First-principles data

- PbCs₂ClI₃Br₂ (Fmm2, orthorhombic): r2SCAN density 4.600 g/cm^3, mean nearest-neighbour distance 3.060 Å, length of lattice vector a 11.23 Å, b-axis lattice constant 11.64 Å, cell parameter along the c axis 11.58 Å, nearest-neighbor distance averaged over Br atoms 2.765 Å
- HgCaBaSb₂ (Cmc2₁, orthorhombic): r2SCAN density 6.208 g/cm^3, mean nearest-neighbour distance 3.070 Å, length of lattice vector a 4.735 Å, b-axis lattice constant 18.77 Å, cell parameter along the c axis 7.481 Å, mean distance d_avg of the 4 nearest atoms from the Hg site 2.932 Å
- BiZn₅Ba₄ (C2/m, monoclinic): PBEsol density 6.177 g/cm^3, mean nearest-neighbour distance 2.897 Å, length of lattice vector a 7.732 Å, b-axis lattice constant 10.23 Å, cell parameter along the c axis 7.715 Å, β angle of the conventional unit cell 107.0 °
- SnPb₃Se₃Te (R3m, rhombohedral): HSE06 density 7.618 g/cm^3, mean nearest-neighbour distance 3.061 Å, length of lattice vector a 4.394 Å, cell parameter along the c axis 43.21 Å, mean distance d_avg of the 6 nearest atoms from the Sn site 3.040 Å
- MgScRbBr₆ (P312, trigonal): r2SCAN density 3.318 g/cm^3, mean nearest-neighbour distance 2.748 Å, length of lattice vector a 6.898 Å, cell parameter along the c axis 7.703 Å, mean distance d_avg of the 6 nearest atoms from the Mg site 2.678 Å
- Hg₂ZnSeTe₂ (P3m1, trigonal): r2SCAN density 7.113 g/cm^3, mean nearest-neighbour distance 2.665 Å, length of lattice vector a 4.446 Å, cell parameter along the c axis 10.92 Å, mean distance d_avg of the 4 nearest atoms from the Zn site 2.679 Å
- Zr2PtH2 (I4/mmm): r2SCAN density 9.696 g/cm^3, mean nearest-neighbour distance 2.264 Å, length of lattice vector a 3.262 Å, cell parameter along the c axis 12.21 Å, mean distance d_avg of the 20 nearest atoms from the Pt site 3.187 Å
- Cs2SrGe2Se2S2 (C2/m): r2SCAN density 4.220 g/cm^3, mean nearest-neighbour distance 2.756 Å, length of lattice vector a 18.14 Å, b-axis lattice constant 4.054 Å, cell parameter along the c axis 8.753 Å, β angle of the conventional unit cell 118.2 °
- TaTlKCsSe₄ (I222, orthorhombic): HSE06 density 5.041 g/cm^3, mean nearest-neighbour distance 2.777 Å, length of lattice vector a 8.020 Å, b-axis lattice constant 8.147 Å, cell parameter along the c axis 8.804 Å, mean separation ⟨d⟩ between potassium and its 4 closest neighbors 3.348 Å
- Cu2HgIn2Se3S2 (Cm): r2SCAN density 5.927 g/cm^3, mean nearest-neighbour distance 2.406 Å, length of lattice vector a 21.26 Å, b-axis lattice constant 4.075 Å, cell parameter along the c axis 5.757 Å, β angle of the conventional unit cell 105.3 °
- TaTi₅ (Cmmm, orthorhombic): PBEsol density 6.981 g/cm^3, mean nearest-neighbour distance 2.774 Å, length of lattice vector a 4.516 Å, b-axis lattice constant 13.49 Å, cell parameter along the c axis 3.282 Å, mean distance d_avg of the 8 nearest atoms from the Ta site 2.782 Å
- Zr₂SSe₃ (C2/m, monoclinic): rVV10 density 4.914 g/cm^3, mean nearest-neighbour distance 2.661 Å, length of lattice vector a 13.87 Å, b-axis lattice constant 3.792 Å, cell parameter along the c axis 13.12 Å, β angle of the conventional unit cell 117.9 °
- Ni₂YMgP₂ (P3̄m1, trigonal): r2SCAN density 5.186 g/cm^3, mean nearest-neighbour distance 2.421 Å, length of lattice vector a 3.820 Å, cell parameter along the c axis 7.413 Å, mean distance d_avg of the 14 nearest atoms from the Y site 3.065 Å
- Sc2ZnIn (Fm-3m): r2SCAN density 5.476 g/cm^3, mean nearest-neighbour distance 2.985 Å, length of lattice vector a 6.894 Å, mean distance d_avg of the 8 nearest atoms from the In site 2.985 Å
- TlLi₂AsBr₆ (R3̄, rhombohedral): r2SCAN density 4.129 g/cm^3, mean nearest-neighbour distance 2.737 Å, length of lattice vector a 6.768 Å, cell parameter along the c axis 23.50 Å, mean distance d_avg of the 3 nearest atoms from the Br site 2.719 Å
- La₂PSe (P4/mmm, tetragonal): r2SCAN density 5.733 g/cm^3, mean nearest-neighbour distance 3.034 Å, length of lattice vector a 4.302 Å, cell parameter along the c axis 6.067 Å, mean distance d_avg of the 6 nearest atoms from the P site 3.039 Å